First-principles data

Compound; Symmetry; Theory; Calculated band gap [eV]
half-Heusler ZrRhSb; -; r2SCAN+rVV10; 1.3
Hg3ZnTe4; P-43m; DFT-HSE06; 0.5
wulfenite (lead molybdate); -; DFT-HSE06; 3.7
chalcopyrite BeSnAs2; I-42d; DFT-HSE06; 1.3
cubic Zn₃BeTe₄; P-43m, #215; r2SCAN+rVV10; 2.3
orthorhombic Cs₂PbO₃; Cmcm, #63; DFT-HSE06; 2.9